First-principles data

kappa-Mo4Zr9B
functional: r2SCAN
field gradient Vzz (B): -0.80 ×10²¹ V/m²
field gradient's asymmetry (B): 0.00
quadrupole coupling size (B): 0.787 MHz
highest NQR line (B): 0.393 MHz

Zn2Rb2Si8O19 (C2, monoclinic)
functional: r2SCAN
field gradient Vzz (Rb): 2.40 ×10²¹ V/m²
field gradient's asymmetry (Rb): 0.83
quadrupole coupling size (Rb): 7.74 MHz
highest NQR line (Rb): 4.29 MHz
field gradient Vzz (Zn): -5.40 ×10²¹ V/m²
field gradient's asymmetry (Zn): 0.56

PuLi2PN (I4/mcm, tetragonal)
functional: r2SCAN
field gradient Vzz (N): 1.12 ×10²¹ V/m²
field gradient's asymmetry (N): 0.27
quadrupole coupling size (N): 0.554 MHz
highest NQR line (N): 0.452 MHz

NpY2K2Se6 (C2/m, monoclinic)
functional: r2SCAN+rVV10
field gradient Vzz (K): -1.27 ×10²¹ V/m²
field gradient's asymmetry (K): 0.06
quadrupole coupling size (K): 1.85 MHz
highest NQR line (K): 0.925 MHz
field gradient Vzz (Y): 1.36 ×10²¹ V/m²
field gradient's asymmetry (Y): 0.26

Ba2AgZnN (P21/m)
functional: r2SCAN+rVV10
field gradient Vzz (Ag): -11.0 ×10²¹ V/m²
field gradient's asymmetry (Ag): 0.97
field gradient Vzz (Zn): -14.2 ×10²¹ V/m²
field gradient's asymmetry (Zn): 0.51
quadrupole coupling size (Zn): 41.8 MHz
highest NQR line (Zn): 12.0 MHz

SnCaAs (P4/nmm, tetragonal)
functional: r2SCAN+rVV10
field gradient Vzz (As): 18.7 ×10²¹ V/m²
field gradient's asymmetry (As): 0.00
quadrupole coupling size (As): 140 MHz
highest NQR line (As): 70.2 MHz

AlIr3La2Si4 (P-4m2, tetragonal)
functional: r2SCAN
field gradient Vzz (La): 5.98 ×10²¹ V/m²
field gradient's asymmetry (La): 0.59
quadrupole coupling size (La): 29.8 MHz
highest NQR line (La): 6.15 MHz
field gradient Vzz (Al): -1.55 ×10²¹ V/m²
field gradient's asymmetry (Al): 0.00

Pt4Pd2La2Si (I4/mmm, tetragonal)
functional: r2SCAN
field gradient Vzz (La): -5.05 ×10²¹ V/m²
field gradient's asymmetry (La): 0.00
quadrupole coupling size (La): 25.2 MHz
highest NQR line (La): 5.39 MHz
field gradient Vzz (Pd): -6.69 ×10²¹ V/m²
field gradient's asymmetry (Pd): 0.00